Calculated properties

Q: What does HSE06 hybrid DFT give for germanium incorporated on the sulfur sublattice (site 1 of 2) in 4H-zinc sulfide (substitution level 1/16) (remark: doubtful: it includes the strain energy of another functional's geometry)?
A: The ΔE_sub is 4.69 eV.

Task: estimate the PET-OMAD-S (machine-learned potential) result for Zn2GeSe4 (I-42d).
Answer: V/N 23.2 A^3/atom

Q: What does HISS+SOC give for hexagonal GaInSTe (P6̄m2)?
A: The calculated energy gap between occupied and unoccupied states is 0.026 eV.

Q: What does HSE06 hybrid DFT give for strontium incorporated on the calcium sublattice in orthorhombic calcium fluoride (CaF₂) (Pnma) (substitution level 1/8)?
A: The lattice constant a is 6.011 Å, the length of lattice vector b is 3.641 Å, the c-axis lattice parameter is 7.071 Å, the average distance from the dopant site to its 7 nearest neighbors is 2.461 Å and the lattice volume change on a per-atom basis is 2.634 %.